First-principles data

Q: What does r2SCAN meta-GGA give for the N_As defect (site 2 of 3) in In8As7Sb in R3, no. 146 (on 1 of 14 sublattice sites)?
A: The substitution energy is 1.61 eV.

Q: What does PET-OMat-S (machine-learned potential) give for the Zn_Si defect in IrNiSi in F-43m, no. 216 (on 1 of 8 sublattice sites)?
A: The substitution energy is 2.71 eV.

Q: What does DFT-LDA give for the Li_Ag defect (6-fold site) in Zr3Ag3S8 in R-3m, no. 166 (on 1 of 6 sublattice sites) (remark: doubtful: it includes the strain energy of another functional's geometry)?
A: The substitution energy is -2.32 eV.

Task: estimate the DFT (PBEsol) result for the Ti_Li defect (site 2 of 2) in hexagonal LiO in P63/mmc, no. 194 (on 1 of 16 sublattice sites) (remark: doubtful).
Answer: substitution energy -5.02 eV

Task: estimate the r2SCAN meta-GGA result for Si substituting for As in CsZnAs in C2/m (1 in 12).
Answer: substitution energy 2.17 eV

Task: estimate the r²SCAN+D3(BJ) result for the O_N defect in Mo3Zn2N in P4132, no. 213 (on 1 of 4 sublattice sites) (remark: doubtful).
Answer: substitution energy -0.40 eV

Q: What does r²SCAN+D3(BJ) give for the Ga_Zn defect in LaAu4ZnAl2 in R-3m, no. 166 (on 1 of 4 sublattice sites)?
A: The substitution energy is 0.43 eV.

Task: estimate the GAM result for Pb substituting for Sb in SnSbAs2 in R3m (1 in 7) (remark: doubtful: it includes the strain energy of another functional's geometry).
Answer: substitution energy 0.20 eV

Task: estimate the r²SCAN-L result for Au substituting for Ni in Zr3CoNiSi3 in Amm2 (1 in 6) (remark: doubtful: it includes the strain energy of another functional's geometry).
Answer: substitution energy 1.20 eV

Task: estimate the r2SCAN meta-GGA result for the Ga_In defect (site 1 of 2) in Au13In3 in P-6m2, no. 187 (on 1 of 6 sublattice sites) (remark: doubtful).
Answer: substitution energy 0.42 eV

Task: estimate the DFT (PBEsol) result for Cd substituting for Ag in CrAg3Se4 in P-43m (1 in 12).
Answer: substitution energy -0.85 eV

Q: What does HSE06 hybrid DFT give for Ni substituting for Pt in RuPt in P4/nmm (1 in 16)?
A: The substitution energy is 0.45 eV.